Q: What does r2SCAN+rVV10 give for the (010) surface of Ga5P3Se3 in Cc?
A: The ionization potential is 5.79 eV.

Q: What does r2SCAN give for TiC2O6 in Pa-3, no. 205 (temperature: 300)?
A: The lattice thermal conductivity in its best direction at 300 K by the Boltzmann equation in r2SCAN is 1.38 W/(m K), the mean lattice thermal conductivity with one isotope of each element at 300 K by the Boltzmann equation in r2SCAN is 1.38 W/(m K), the share of the heat-carrying phonons' scattering that is by four-phonon collisions at 300 K by the Boltzmann equation in r2SCAN is 33.2 %, the free path beyond which half of the heat is carried at 300 K by the Boltzmann equation in r2SCAN is 2.8 nm, the lattice thermal conductivity along a at 300 K by the Boltzmann equation in r2SCAN is 1.38 W/(m K) and the lattice thermal conductivity along b at 300 K by the Boltzmann equation in r2SCAN is 1.38 W/(m K).

Q: What does PBEsol give for the (201) surface of Ti6AuIn in Pm-3?
A: The work function is 3.99 eV.

Task: estimate the r2SCAN result for MgO2 in Pa-3, no. 205.
Answer: lattice thermal conductivity along a at 300 K by the Boltzmann equation in r2SCAN 39.42 W/(m K), lattice thermal conductivity along b at 300 K by the Boltzmann equation in r2SCAN 39.42 W/(m K), lattice thermal conductivity along c at 300 K by the Boltzmann equation in r2SCAN 39.42 W/(m K), free path beyond which half of the heat is carried at 300 K by the Boltzmann equation in r2SCAN 34.8 nm, mean lattice thermal conductivity with one isotope of each element at 300 K by the Boltzmann equation in r2SCAN 41.96 W/(m K) and share of the heat-carrying phonons' scattering that is by four-phonon collisions at 300 K by the Boltzmann equation in r2SCAN 7.0 %